{"formula": "Zr2TiC3", "sg": "I4/mmm", "xc": "MS0", "mean density of states in a window of roughly ±0.2 eV centred on EF [states/eV per atom]": 0.117}
{"formula": "Si4TaTi3", "sg": "Pm", "xc": "DFT-LDA", "mean density of states in a window of roughly ±0.2 eV centred on EF [states/eV per atom]": 0.502}
{"formula": "LiPPd", "sg": "F-43m", "xc": "DFT (PBEsol)", "mean density of states in a window of roughly ±0.2 eV centred on EF [states/eV per atom]": 0.512, "Fermi velocity averaged over the Fermi surface [10⁵ m/s]": 7.290, "GH [GPa]": 31.92, "E_VRH [GPa]": 86.87, "single-crystal elastic constant C11 [GPa]": 145.8, "single-crystal elastic constant C12 [GPa]": 83.26}
{"formula": "Hf3Sn", "sg": "Pm-3m", "xc": "HSE06 hybrid DFT", "mean density of states in a window of roughly ±0.2 eV centred on EF [states/eV per atom]": 0.526, "Fermi velocity averaged over the Fermi surface [10⁵ m/s]": 3.861}